First-principles data

Q: What does r2SCAN give for Ta4Zn in P21/m?
A: The elastic shear modulus is 56 GPa and the Young's modulus of elasticity is 151 GPa.

Q: What does r²SCAN+rVV10 give for the (321) surface of Ac4Si3 in I-43d?
A: The surface energy γ is 1.1 J m⁻².

Task: estimate the r2SCAN result for the (10-10) face of ZnGa11N12 in P31m, #157.
Answer: work function φ 6.0 eV

Q: What does HSEsol give for LiMg7Hg23BS32 in P1, #1?
A: The mean atomic volume is 24 A^3/atom.

Task: estimate the r²SCAN+U result for Ni2Pt5O12 in P2/m, #10.
Answer: theoretical density 9.21 g/cm^3 and energy relative to competing phases 82 meV/atom

Task: estimate the r2SCAN result for ScMoN2 in P6_3/mmc, #194.
Answer: mean atomic volume 10 A^3/atom

Q: What does r²SCAN+rVV10 give for Cd9Te7Se2 in F-43m, #216?
A: The elastic shear modulus is 13 GPa and the Young's modulus of elasticity is 35 GPa.

Task: estimate the r²SCAN+rVV10 result for Cu2HgSiSe3S in Cm, #8.
Answer: ΔHf -0.4 eV/atom

Q: What does r²SCAN+D4 give for the (112) face of bismuth oxytelluride in I4/mmm, #139?
A: The ionisation energy is 4.7 eV.

Q: What does r2SCAN give for Mg4TiPd5 in Cmmm, #65?
A: The theoretical density is 7.14 g/cm^3, the energy relative to competing phases is 10 meV/atom, the E_coh is 3.88 eV/atom and the density of states at the Fermi level is 0.39 per eV per atom.

Q: What does a fit to the RPA's screening (on r²SCAN's bands) give for LiCuAl2S4 in P2_1, #4?
A: The inverse range of the dielectric screening is 1.25 Å⁻¹.

Task: estimate the r2SCAN result for the (101) face of LaNiSi2 in Cmcm, #63 (ISPIN = 1).
Answer: surface energy γ 1.4 J m⁻²